Task: estimate the r2SCAN+rVV10 result for Tl5LaS4 (C2/m).
Answer: energy offset between the first and second valence bands 0.50 eV

Q: What does r2SCAN give for cubic Sc3ZnO (#221)?
A: The shear modulus G is 83.1 GPa, the Young's modulus (Y) is 199 GPa, the lateral contraction ratio ν is 0.20, the volumetric mass density is 4.37 g cm⁻³, the modulus of hydrostatic compression is 109 GPa and the universal anisotropy factor A_U is 0.00.

Q: What does r2SCAN give for rhombohedral Sr2Ag7 (#166)?
A: The enthalpy of formation is -0.20 eV per atom.

Task: estimate the r2SCAN result for cubic ZrCoIrAl (#216).
Answer: distance between the nearest cobalt and aluminum atoms 2.70 Å, distance between the nearest zirconium and cobalt atoms 2.70 Å and distance between the nearest zirconium and iridium atoms 2.70 Å